Within r²SCAN+rVV10, Pt2Se3S (P-3m1) is found to have a theoretical bandgap energy of 0.07 eV.